crystal & symmetry & system & theory & remark & result \\
\hline
H_i in a-In-Ga-Zn-O (In:Ga:Zn = 2:1:1) & - & site average & HSE06 (relaxed in HSE06) & a learned potential made the glass; not checked against measurements; leaves out levels buried in the valence band, so may be too shallow; some of its traps are shallow in r2SCAN, and may ionise in a larger cell & filled Kohn-Sham defect level relative to the conduction band minimum (charge -1, as a hydroxyl beside two trapped electrons) -0.92 eV \\
bare Ru(0001) slab & - & reaction WF6 → WF5* + F*, 10 Pa gas pressure, 1.01 nm² cell & transition-state theory on optB88-vdW//r2SCAN+rVV10 & r2SCAN+rVV10 missed its lab check on sticking probabilities; a higher saddle may lie on the way & Arrhenius activation energy of the reaction from the adsorbed state at 250 °C 0.08 eV; lg(k/s⁻¹) for the reaction starting from the adsorbed state, 250 °C 12.1; log10(k$_{rev}$/s⁻¹) at 250 °C 9.1; log10 of the forward rate per site in s⁻¹ at 250 °C, ignoring the reverse reaction 4.1 \\
an isolated pair of neutral Y and Hg atoms & - & lowest electronic state found, positive if the Hg end is positive & scalar-relativistic r2SCAN & - & dipole moment at R = 1.4 Å -2.70 D; dipole moment at R = 1.5 Å -3.11 D; dipole moment at R = 1.6 Å -3.35 D; dipole moment at R = 1.8 Å -3.23 D; dipole moment at R = 2 Å -2.76 D; dipole moment at R = 2.2 Å -2.34 D \\
bare Rh(111) & - & Al atom (bonded to 3 Cl, and to 3 Rh of the surface) of intact adsorbed AlCl3, coverage 1.01 per nm² & r2SCAN ΔSCF on r2SCAN+rVV10 geometries & its lab check passed, but had no case like this; its calibration, in a metal, may not carry over; at best metastable, as a reacted form is lower & Al 2p3/2 core-electron binding energy (CEBE) from E$_{F}$ on a scale anchored to one measured line 73.59 eV \\
GeH$_{2}$I⁺ formation from gas-phase GeH$_{3}$I (e⁻ + GeH$_{3}$I → GeH$_{2}$I⁺ + H + 2e⁻) & - & - & PBE0-D3(BJ)//ωB97X-D3(BJ) & not checked against measurements & thermodynamic energy threshold E$_{thr}$ at 0 K 11.01 eV \\
cubic Y2O3 & Ia-3 & interstitial O next to interstitial O, in its lowest form at each charge & DD-r2SCAN & not checked against measurements & lowest eigenvalue of the elastic dipole tensor in charge state -2, with the Fermi level at the VBM (positive for lattice expansion) 12.6 eV; P$_{2}$ (principal elastic dipole components ordered P$_{1}$ ≤ P$_{2}$ ≤ P$_{3}$, positive = expansive), q = -2, E$_{F}$ = E$_{VBM}$ 16.9 eV; largest principal value of the elastic dipole tensor in charge state -2 with the Fermi level at the VBM (positive for lattice expansion) 22.5 eV \\
Y-doped polar orthorhombic Hf$_{0.5}$Zr$_{0.5}$O$_{2}$ (Pca2₁) with Y on 6.25% of cation sites and charge-compensating vacancies on 1.56% of O sites & - & (001) film, +2% biaxial strain, Hf$_{15}$Zr$_{15}$Y$_{2}$O$_{63}$ SQS cell, homogeneous polarization switching via Pbcm with O crossing the cation planes & r2SCAN & the same calculation in r2SCAN+rVV10 missed its lab check; real films switch at far lower fields & theoretical intrinsic coercivity from the steepest slope of the polarization-reversal path, forward 17.3 MV/cm; ideal coercive field from the steepest point of the switching energy profile, backward 16.7 MV/cm \\
gas-phase dissociation Te(SiMe3)Cl⁺ → TeCl + SiMe3⁺ & - & - & ωB97M-V//ωB97X-D3(BJ) & not checked against measurements & D(0 K) 1.06 eV \\
SiO$_{2}$ (amorphous, surface OH: 4.1 nm⁻²) & - & band of the O-H stretch of hydrogen-bonded OH bonded to Si (the lower in wavenumber of 2 such; one mode per cell) at the reacting site after the step O-H* + O-Hf(C5H5)(NMe2)2* → (O)2Hf(C5H5)(NMe2)* + HNMe2 (earlier: HfCp(NMe2)3 binds at O-H and loses NMe2 as HNMe2), cell area 1.5 nm² & PBEsol & one small patch, and a learned potential made the glass; the product may have lower forms & average length of the stretching bonds 1.014 Å \\
ZrF$_{4}$ + SiH$_{3}$ → ZrF$_{3}$ + SiH$_{3}$F (abstraction, gas phase) & - & - & transition-state theory with Eckart tunneling on PBE0-D3(BJ)//ωB97X-D3(BJ) & not checked against measurements & log10(k$_{∞}$/cm³ molecule⁻¹ s⁻¹) at 100 °C -17.4; log10(k$_{∞}$/cm³ molecule⁻¹ s⁻¹) at 200 °C -16.4; log10(k$_{∞}$/cm³ molecule⁻¹ s⁻¹) at 300 °C -15.7; log10(k$_{∞}$/cm³ molecule⁻¹ s⁻¹) at 400 °C -15.2 \\
amorphous Si2N2O with 1.7 NH2, 3.4 OH and 3.4 NH per nm² & - & etch step (*NH)2(*O)Si(OH) + HCl(g) → (*NH)(*O)SiCl(OH) + *NH2 (HCl breaking the Si-N back bond), at the Si that starts bonded to O at 1.62, O at 1.66, N at 1.70 and N at 1.73 Å, whose 1.73 Å bond breaks, 1.18 nm² cell & r2SCAN+rVV10 & its edge-sharing tetrahedra may be unusually reactive; one patch of a glass that a learned potential made; one site of one small amorphous model; the surface is metastable, as it has a lower form & ΔZPE of reaction, from isolated reactants to product 0.15 eV \\
(331)/[1$\bar{1}$0] symmetric tilt GB of rutile SnO$_{2}$ & - & - & HSE06 & not checked against measurements; a lower structure may exist & work of separation per unit area 1.55 J/m² \\
2-atom Ti cluster adsorbed on H-passivated Si(100)-2×1, one H bonded to every dimer atom & - & lowest-energy motif found, surface reactions not excluded & r2SCAN+rVV10 & this method missed its lab check; it reacts with the surface, and a lower structure may well be missing & energy per atom above the bulk-metal reference 1.26 eV; E$_{b}$/n relative to isolated gas-phase atoms (positive = bound) 3.62 eV \\
decomposition of adsorbed SiHOH to adsorbed OH and adsorbed SiH on the Mo(110) surface & - & - & harmonic transition-state theory on r2SCAN+rVV10//rev-vdW-DF2 & the same calculation in rev-vdW-DF2 missed its lab check on barriers & log10 of the forward rate coefficient in s⁻¹ at 200 °C 4.2; log10 of the forward rate coefficient in s⁻¹ at 300 °C 5.6; log10 of the forward rate coefficient in s⁻¹ at 400 °C 6.5; log10 of the reverse reaction rate per site in s⁻¹ at unit coverages and 300 °C 3.3 \\
rupture of the Si–N linkage upon OH⁻ attack on Si(NHSiH$_{3}$)$_{2}$(OH)–NHSiH$_{3}$ (a molecular model of silicon nitride) in aqueous media & - & extra explicit waters: 3, etchant: 1 M, mechanism: associative & B3LYP-D4/C-PCM & this method missed its lab check; ωB97M-V's Si-N barriers are far below those from measured etch rates & Gibbs free energy increase at 25 °C between the two points that define the ωB97M-V barrier 81.6 kJ mol⁻¹ \\
reaction Ti(N(CH3)2)(Cp)* → Ti(Cp)* + N(CH3)2* on Al-terminated Al3Ti(110) & - & - & rev-vdW-DF2 & the program warned about an electronic state & Ti-N bond length in the transition state (breaking bond) 3.19 Å; imaginary frequency of the transition state (magnitude, rigid slab) 153 cm^-1; net QTAIM charge on the adsorbate in the transition state -0.25 e; ZPE correction to the forward barrier -0.03 eV \\
single Na atom on free-standing graphene with an N-doped divacancy (4 rim C atoms replaced by N) & - & - & r2SCAN+rVV10 & this method missed its lab check & E$_{sheet}$ + E$_{free}$ atom − E$_{sheet}$+atom at the most stable site 3.61 eV; transition-state energy relative to the isolated atom, for passage through the sheet -2.60 eV; formation energy at the most stable site, referenced to bulk Na -2.47 eV; transition-state energy of through-layer migration, bulk sodium as reference -1.46 eV; energy at the most stable site relative to an adatom on the pristine sheet -2.68 eV; ΔE$_{TS}$ for passing through the sheet (ref. adatom on pristine sheet) -1.67 eV \\
initially bare NiAl(110), after adsorbing 8.7 Cl per nm² & - & removal of one surface atom as AlCl3(g), 0.92 nm² cell & r2SCAN+rVV10 & not checked against measurements; an upper bound & E$_{rem}$, lowest value among the sites found, any ligands sourced from the surface 3.13 eV \\
bare W(110) slab & - & MoOCl4 adsorbed on a full inhibitor layer of (dimethylamino)trimethylsilane (bound by SiMe3(NMe2) → SiC5H14N* + ½ H2; 2.0 per nm²), less one molecule per cell,, 1.48 nm² supercell & transition-state theory on optB88-vdW//r2SCAN+rVV10 & not checked against measurements; with estimated vibrations & Arrhenius activation energy of molecular desorption at 400 °C 5.26 eV; log10 of the rate coefficient for molecular desorption in s⁻¹ at 250 °C -32.7; log10 of the rate coefficient for molecular desorption in s⁻¹ at 400 °C -21.4; log10 of the rate coefficient for molecular desorption in s⁻¹ at 550 °C -14.2 \\
gaseous MoOCl2 & - & name: dichlorooxomolybdenum & binary-encounter-Bethe (BEB) theory on Hartree-Fock orbitals with an ωB97M-V threshold & not checked against measurements; Hartree-Fock's electronic state may differ from DFT's & total ionization cross section at an incident electron energy of 70 eV 11.0 Å²; total ionization cross section at an incident electron energy of 100 eV 10.8 Å²; total ionization cross section at an incident electron energy of 200 eV 8.76 Å²; total ionization cross section at an incident electron energy of 500 eV 5.23 Å²; total ionization cross section at an incident electron energy of 1000 eV 3.19 Å² \\
amorphous InGaZnO4 & - & Ga atom (bonded to 4 O; 3.55 Å from the defect) at an O vacancy (charge +2; the missing O was bonded to 2 In and 1 Zn; nearest metals Zn at 2.0 Å, In at 2.1 Å, In at 2.3 Å, Zn at 2.7 Å and Zn at 3.1 Å) & HSE06 on r2SCAN geometries & such values missed their lab check; a learned potential made the glass & ⁷¹Ga quadrupole coupling constant (C_Q) 10.5 MHz \\
polar orthorhombic (Pca21) HfO2 with Ni on 3.12% of the cation sites and compensating vacancies on 1.56% of the O sites & - & stress-free, one quasi-random Hf31NiO63 cell, uniform polarization reversal through the tetragonal structure & HSE06 on r2SCAN+rVV10 geometries & not checked against measurements; the tetragonal structure is distorted & ΔE$_{sw}$ (switching barrier) 68.9 meV per formula unit \\
isolated neutral Si–Ti atom pair & - & CM-frame energies, classical scattering off the repulsive wall of the lowest electronic state found & scalar-relativistic PBE0 & not checked against measurements & diffusion cross section at 100 eV 3.16 Å²; diffusion cross section at 300 eV 1.83 Å²; diffusion cross section at 1000 eV 0.807 Å²; diffusion cross section at 3000 eV 0.359 Å² \\
Ir growth on the Ir(111) surface by thermal ALD with Ir(acac)3/O$_{2}$/H$_{2}$ cycles & - & doses: 10 Pa for 2 s then 100 Pa for 10 s then 100 Pa for 10 s, with 5 s purges, acac: acetylacetonate & a mean-field microkinetic model on r2SCAN+rVV10//rev-vdW-DF2 (worse than guessing on published processes) & this model missed its lab check; the model has no sink for the precursor's carbon, so any that stays limits growth & ALD window start temperature (temperature scan 50 to 400 °C) 125 °C \\
an isolated pair of neutral Ar and Hf atoms & - & lowest electronic state found, relative to the separate atoms & scalar-relativistic LDA & not checked against measurements; lacks spin-orbit coupling, which matters here & interaction energy at a separation of 1.6 Å 12.53 eV; interaction energy at a separation of 1.8 Å 5.507 eV; interaction energy at a separation of 2 Å 2.362 eV; interaction energy at a separation of 2.2 Å 0.932 eV; interaction energy at a separation of 2.4 Å 0.332 eV; interaction energy at a separation of 2.6 Å 0.094 eV \\
2H-phase MoSe$_{2}$ (P63/mmc) with 12.5% substitution of Nb for Mo (dopant density 2.0×10²¹ cm⁻³) & - & neutral dopants periodically arranged in the layered bulk, cell fixed to the undoped r2SCAN+rVV10 one, spin-orbit interaction omitted & TASK on r2SCAN+rVV10 geometries & not checked against measurements & free-hole density normalized to the dopant density (p/N$_{dop}$) 1 \\
H-covered Co(0001) (1 ML, fcc sites) & - & HfCl4 adsorbed, 0.84 nm² supercell & transition-state theory on optB88-vdW//r2SCAN+rVV10 & not checked against measurements; another reaction may be faster & Arrhenius activation energy of molecular desorption at 250 °C 0.44 eV; log10 of the rate coefficient for molecular desorption in s⁻¹ at 150 °C 10.8; log10 of the rate coefficient for molecular desorption in s⁻¹ at 250 °C 11.8; log10 of the rate coefficient for molecular desorption in s⁻¹ at 350 °C 12.5; log10 of the rate coefficient for molecular desorption in s⁻¹ at 450 °C 12.9 \\
Cl adsorbed on clean TiN(100), coverage 8.4 nm⁻² & - & 0.71 nm² surface cell & r2SCAN+rVV10 & - & ⟨q$_{Bader}$⟩ before modification, surface Ti sites taking up 1 added Cl 1.84 e; mean net atomic charge (Bader) after modification, surface Ti with 1 added Cl neighbours 2.00 e; avg. Ti-N back bond length, surface before modification, intact bonds, surface Ti with 1 added Cl 2.092 Å; average backbond length to N after the modification for surface Ti bound to 1 of the added Cl (intact backbonds only) 2.159 Å \\
monoclinic hafnium oxide & - & Ti-for-Hf substitution, charge -1, spin 1/2, about C1 symmetry, nucleus: Ti with 7 O at 2.03 to 2.32 Å, part of the defect and with the most spin & HSE06 & transition-metal guests' couplings missed their lab check; the orbital term is left out, and may be large & dipolar hyperfine constant T for ⁴⁷Ti (A∥ = a$_{iso}$ + 2T) 16.7 MHz \\
gas-phase dissociative ionization e⁻ + GaMe2(NEtMe) → GaMe(NEtMe) + CH3⁺ + 2 e⁻ & - & - & PBE0-D3(BJ)//ωB97X-D3(BJ) & not checked against measurements & thermodynamic energy threshold E$_{thr}$ at 0 K 13.16 eV \\
gas-phase reaction CH2Br2 → CHBr2 + H & - & - & a collision-limit estimate on PBE0-D3(BJ) & not checked against measurements & log10 k$_{∞}$ (s⁻¹), upper bound, 200 °C -25.8; log10 k$_{∞}$ (s⁻¹), upper bound, 300 °C -18.2; log10 k$_{∞}$ (s⁻¹), upper bound, 400 °C -12.9 \\
amorphous ternary oxide containing gallium and zinc in a mole ratio of 1 to 2 & - & Ga atom (bonded to 4 O; 3.73 Å from the defect) at an O vacancy holding one H (charge +1; as H on metal; the missing O was bonded to 2 Ga and 1 Zn; nearest metals Ga at 1.8 Å, Zn at 1.9 Å, Zn at 2.5 Å, Ga at 3.2 Å and Zn at 3.6 Å) & r2SCAN & not checked against measurements; a learned potential made the glass; includes a lasting rearrangement of the glass; without the cell's charged background, about 0.2 eV higher per unit of positive charge; with the core hole its sign may differ & initial-state Ga 1s core-level shift (CLS) from the mean Ga binding energy in the defect-free film 0.04 eV; defect-induced initial-state shift in the Ga 1s binding energy of the same atom -0.17 eV \\